DFT results

WNi4P16 (C2/c), (001) surface, ending in P over P and NiP by r2SCAN -> E_surf 0.95 J/m^2
Zn3O(SO4)2 (P21/m), C on O's site, site 2e at 0.63 0.25 0.26 by HSE06 -> (+2/+1) CTL above the VBM 1.80 eV, (+2/+1) CTL below the CBM 3.82 eV, (+1/0) CTL above the VBM 2.32 eV, (+1/0) CTL below the CBM 3.30 eV, (0/-1) CTL above the VBM 4.02 eV, (0/-1) CTL below the CBM 1.60 eV
Bi1 Ni1(001) (Cmcm), terminated by a half-occupied layer of Bi1 Ni1, with Bi1 Ni1 beneath by r2SCAN -> E_surf 0.88 J/m^2
Co3S4 (Fd-3m), (111) surface, ending in half a plane of Co over S, from the bulk band edges by HSE06 -> valence band maximum below the vacuum level 6.81 eV
Ni0.667Zn2.333V2O8 (Cmce), random alloy by r²SCAN+U -> average sphere-integrated spin moment magnitude per Ni atom 1.68 Bohr magnetons
ordered CdTe0.75S0.25 (Pmn21), Te interstitial (Te_i) by r²SCAN+rVV10 with HSE06 band edges -> (+2/+1) CTL above the VBM 0.13 eV, (+2/+1) CTL below the CBM 1.51 eV, (+1/0) CTL above the VBM 0.56 eV, (+1/0) CTL below the CBM 1.08 eV
Bi2 O1 S2(100) (C2/m), S-terminated, with Bi beneath, from the bulk band edges by HSE06 -> E_vac − E_CBM 3.65 eV
Li2GeO3 (Cmc21), C on O's site, site 4a at 0 0.37 0.86, in the growth that favours it most by r²SCAN with HSE06 band edges (remark: further charges may be stable) -> ΔHf (EF = E_VBM + Eg/2) 4.58 eV